Computed values

Compound	Symmetry	System	Functional	Remark	Result
Hf3Ni4Si4	Immm, #71	Zr_Hf center (6-fold site), 1 in 9	r2SCAN	-	substitutional energy -0.3 eV
Sc4BBrCl4	C2/m, #12	(010) surface, 3.6 Å film	HSEsol	-	calculated Eg^dir 0.964 eV
HfZrTiS6	P3m1, #156	Se_S center (site 6 of 6), 1 in 24	HSE06+D3(BJ)	-	calculated largest energy gap near the Fermi level 1.238 eV; calculated highest occupied to lowest unoccupied eigenvalue gap 1.238 eV
ZnInGeN3	P2_1, #4	neutral V_Zn center, 36-atom cell, from the pure elements	r2SCAN	-	E_form 5.0 eV
MgCdSSe	P3m1, #156	(11-20) surface, 4.2 Å film	HSE06	-	surface formation energy 0.4 J/m²
Sc2CrH6	Fm-3m	(111) surface, 3.7 Å film	r2SCAN+rVV10	-	calculated band gap 0.9 eV
Co2ZnSi	Fm-3m	(110) surface, 7.9 Å film	vdW-DF3-opt2	doubtful: it includes the strain energy of another functional's geometry	surface formation energy 1.9 J/m²
Li2Ba2SbBi	P-6m2, #187	(11-20) surface, 7.4 Å film	HSE06	-	calculated band gap 0.6 eV
AlB3N4	P-43m, #215	neutral V_B center, 32-atom cell, from the pure elements	HSE06	-	E_form 7.4 eV
W2B	I4/mcm, #140	-	optB88-vdW	-	mean density of states in a window of roughly ±0.4 eV centred on EF 0.549 states/eV per atom
Ta2W9Mo	P-3m1, #164	-	SOGGA	-	mean density of states in a window of roughly ±0.4 eV centred on EF 0.400 states/eV per atom
GeC	P2/m, #10	freestanding sheet, 1 layer	PET-OMat-S+D3(BJ) (machine-learned potential)	-	cleavage energy 0.4 J/m²
Ti10AuSb5	C2	neutral Sb vacancy (next to 2 Au and 8 Ti), 32-atom cell	optPBE-vdW	-	mean density of states in a window of roughly ±0.4 eV centred on EF 1.150 states/eV per atom
YRhZn	-	(10-10)-oriented film, about 12 Å thick (on the ordered crystal's own axes), with Co for the outermost Rh	HISS+SOC	-	calculated band gap 0.0 eV
Zr2Ta4C5Si	Pm	Mn substituting for Ta (6-fold site), 1 in 8	PBEsol+DMFT	-	largest lasting magnetic moment of any d shell in the paramagnetic regime 3.174 μ_B; largest instantaneous d-shell moment m_inst 3.464 μ_B
Ge9S9AsSe8	-	freestanding sheet, far pair	PBEsol	doubtful: the cells may differ in a second way, such as a distortion that only some of them made, so their differences needn't come from the stated change	pair interaction energy (negative = attractive) -0.882 eV